Simulation summary

cubic CdS (space group F-43m, no. 216), (110) biaxial strain, ε∥ = +2.25%, ε⊥ = 0 / MACE-MPA-0 (machine-learned potential) / energy relative to the unstrained cell 9.179 meV/atom / mean in-plane stress, positive in tension 2.368 GPa
AlB2-type B2Nb (space group P6/mmm, no. 191), -0.5% uniaxial deformation along [0001] / MACE-MPA-0 (machine-learned potential) / energy relative to the unstrained cell 0.178 meV/atom / uniaxial stress, positive in tension -1.193 GPa
antifluorite Li2Se (space group Fm-3m), +1.5% biaxial strain in the (001) plane, other dimensions held / SevenNet-0 (machine-learned potential) / energy relative to the unstrained cell 2.078 meV/atom / mean in-plane stress, positive in tension 1.156 GPa
low quartz (O2Si), (0001) in-plane biaxial strain of -1.5% / Vashishta (force field) / energy relative to the unstrained cell 1.344 meV/atom / mean in-plane stress, positive in tension -1.169 GPa
BeS2SeZn2 (space group P3m1, no. 156), (0001) in-plane biaxial strain of +3% / PBEsol+U / energy relative to the unstrained cell 13.74 meV/atom / mean in-plane stress, positive in tension 4.056 GPa
cubic BAs (space group F-43m), +2.4% biaxial strain in the (111) plane / PET-OMAD-S (machine-learned potential) / energy relative to the unstrained cell 15.82 meV/atom / mean in-plane stress, positive in tension 7.388 GPa
LiAlSi (space group F-43m), +2% biaxial strain in the (110) plane, other dimensions held / PBEsol+D3(BJ) / energy relative to the unstrained cell 7.049 meV/atom / mean in-plane stress, positive in tension 3.288 GPa
Mg2Si (space group Fm-3m, no. 225), (001) biaxial strain, ε∥ = -2.4%, ε⊥ = 0 / PET-MAD-S 1.6+D3(BJ) (machine-learned potential) / energy relative to the unstrained cell 12.47 meV/atom / mean in-plane stress, positive in tension -4.206 GPa
antifluorite Rb2S (space group Fm-3m, no. 225), uniaxially strained by +2.25% along [001], zero transverse strain / PW91 / energy relative to the unstrained cell 2.179 meV/atom / uniaxial stress, positive in tension 0.775 GPa
N2NaTa (space group R-3m, no. 166), (11-20) in-plane biaxial strain of -0.8% / PET-OMAD-S (machine-learned potential) / energy relative to the unstrained cell 1.534 meV/atom / mean in-plane stress, positive in tension -2.589 GPa
cubic Ca3Cl3P, (001) in-plane biaxial strain of +1.5% / PBEsol / energy relative to the unstrained cell 3.497 meV/atom / mean in-plane stress, positive in tension 1.551 GPa
anti-NiAs-type NNb, (0001) biaxial strain, ε∥ = +2%, ε⊥ = 0 / SevenNet-0 (machine-learned potential) / energy relative to the unstrained cell 18.18 meV/atom / mean in-plane stress, positive in tension 13.16 GPa
t-O2Zr, +2% uniaxial deformation along [110] / LDA / energy relative to the unstrained cell 6.096 meV/atom / uniaxial stress, positive in tension 8.979 GPa
body-centered cubic V, (001) in-plane biaxial strain of -0.5% / PET-MAD-S 1.6 (machine-learned potential) / energy relative to the unstrained cell 0.393 meV/atom / mean in-plane stress, positive in tension -0.916 GPa
Pd (space group Fm-3m), -1% biaxial strain in the (001) plane / MEAM (force field) / energy relative to the unstrained cell 1.430 meV/atom / mean in-plane stress, positive in tension -1.605 GPa
CrB-type CaSi, (001) in-plane biaxial strain of +0.8% / PET-OMAD-S (machine-learned potential) / energy relative to the unstrained cell 1.052 meV/atom / mean in-plane stress, positive in tension 0.884 GPa